First-principles data

With DFT (LDA), we obtain for NbWS2Se2 in Pm a density of states within about 0.4 eV of the Fermi level of 0.383 states/eV per atom.
Calculations on CdSc2CSn in P4/mmm with LDA (VWN) yield a computed band gap of 0.00 eV.
Calculations on Mg2SiGeO6 in P1 (+1.5% uniaxial strain along [001]) with DFT (r2SCAN) yield an energy relative to the unstrained cell of 0.811 meV/atom and a uniaxial stress, positive in tension of 1.471 GPa.
With DFT (r2SCAN), we obtain for FeCo3 in P6_3/mmc a density of 8.715 g/cm³, a mean distance to the nearest neighbour of 2.465 Å, a lattice constant a of 4.939 Å, a lattice constant c of 4.196 Å and a mean distance from the Fe site to its 12 nearest neighbours of 2.504 Å.
Calculations on LaNi2Ga in P6_3/mmc with DFT-PBEsol (remark: without LO-TO splitting) yield a highest zone-center phonon of 248 cm⁻¹.
In experiments on unstrained WO3 (rhombic, Pbcn), the density is 7.16 g/cm³. Calculations on WO3 in Pbcn (+3.6% uniaxial strain along [001]) with hybrid DFT (HSE06) yield a lattice constant a of 7.405 Å, a lattice constant b of 7.723 Å, a lattice constant c of 7.828 Å, a density of 6.880 g/cm³, a mean distance to the nearest neighbour of 1.785 Å and a shortest distance from W to its first shell of neighbours of 1.747 Å.
With PET-OMat-S (machine-learned potential), we obtain for YIrP in P-6m2 a bulk modulus of 141 GPa.
With MS-PBEl, we obtain for Ti2InN MAX phase (+3% biaxial strain in the (0001) plane, other dimensions held) a density of states within about 0.2 eV of the Fermi level of 0.643 states/eV per atom, an energy relative to the unstrained cell of 23.70 meV/atom and a mean in-plane stress, positive in tension of 7.840 GPa.
With rVV10, we obtain for GeBi2Sb2Se7 in P-3m1 a shear modulus (Hill average) of 24.09 GPa, a Young's modulus (Hill average) of 60.26 GPa, an elastic constant C11 of 86.34 GPa, an elastic constant C12 of 24.35 GPa, an elastic constant C13 of 25.75 GPa and an elastic constant C33 of 49.73 GPa.
Calculations on Al6Se5S in P3m1 (at 2 GPa) with TASK yield a computed band gap of 1.89 eV.
Calculations on Y2CuAgSe4 in C2/m (C2/m order with 0% unlike pairs) with DFT (r2SCAN) yield a formation energy of -1.42 eV per atom.
When unstrained NiPt (disordered, Fm-3m) is measured, the saturation moment per atom is 0.25 μB (disordered, vibrating sample magnetometer). Calculations on CuAu-type NiPt (+3% shear strain between [001] and [100]) with DFT (r2SCAN) yield a magnetic moment of 0.63 μB per atom.
Calculations on Mn4FeRu3Ni4Al4 in P-43m with DFT (r2SCAN) yield a density of states within about 0.4 eV of the Fermi level of 0.522 states/eV per atom, a spin polarisation near the Fermi level of 70.67 % and a largest spin moment on one atom of 3.383 μB.
With DFT-PBEsol, we obtain for Pb2HgZnSe4 in Pm an electron effective mass of 0.46 electron masses.
Calculations on Bi4SeSTe4 in C2/m (C2/m order with 100% unlike pairs) with GFN1-xTB (tight binding) yield a shear modulus (Hill average) of 22.20 GPa, a Young's modulus (Hill average) of 58.94 GPa, a highest zone-centre vibration of the computed cell of 242.5 cm⁻¹, an energy relative to the Pm order of 4.670 meV/atom and a Poisson's ratio (Hill average) of 0.328.
With hybrid DFT (HSE06), we obtain for InAlPAs in P3m1 an electron effective mass of 0.14 electron masses.